DFT results

[revTPSS] PbCdS2 (space group R-3m), at 1.5 GPa: calculated minimum vertical band gap = 1.196 eV
[PBEsol+D3] K₂Ge₂Se₅ (space group P2₁/c): calculated minimum vertical band gap = 1.927 eV
[MS-B86bl] chalcopyrite CuAlSe2 (space group I-42d): calculated minimum vertical band gap = 1.266 eV; vs expt.: band gap 2.7 eV
[TM] C10H18 (space group P21/c), at 1.5 GPa: calculated minimum vertical band gap = 6.361 eV
[DFT-PBEsol] In₂Ga₂AlSb₅ (space group C222₁) (remark: doubtful: the gap is so narrow that the bands may be crossed or inverted): calculated minimum vertical band gap = 0.066 eV
[GW (G0W0 from r²SCAN)] Cd₃Mg₃SSe₅ (space group Cm): calculated minimum vertical band gap = 2.801 eV
[DFT (LDA)] Au4Al4TeSe7 (space group Pm): calculated minimum vertical band gap = 1.917 eV
[HSE06+D3(BJ)] BrI (space group Cmcm), started as Cmcm: calculated minimum vertical band gap = 2.207 eV